First-principles data

With r2SCAN+D4, we obtain for Sb substituting for Cu in Ba2CuO3 (space group Immm) (1 in 5) (remark: doubtful: the average over energy may be far from the value at the Fermi level itself, and can even change the other way) a density of states within about 0.4 eV of the Fermi level of 0.117 states/eV per atom.

With HSE06, we obtain for a magnesium atom occupying an iron lattice site in L21 MnFe2Si (sublattice concentration 1/16) a density of states within about 0.4 eV of the Fermi level of 0.447 states/eV per atom, a spin polarisation near the Fermi level of -35.10 %, a net spin moment of the cell of 58.12 μB and a largest spin moment on one atom of 3.113 μB.

Calculations on a molybdenum atom occupying a zirconium lattice site in ZrRu3C (space group No. 221) (sublattice concentration 1/8) with SCAN yield a density of states within about 0.4 eV of the Fermi level of 0.349 states/eV per atom.

Calculations on a neutral platinum vacancy (site 1 of 3) in La4Pt3Zn (space group No. 25) (supercell size: 32 atoms) with SOGGA yield a density of states within about 0.4 eV of the Fermi level of 0.856 states/eV per atom.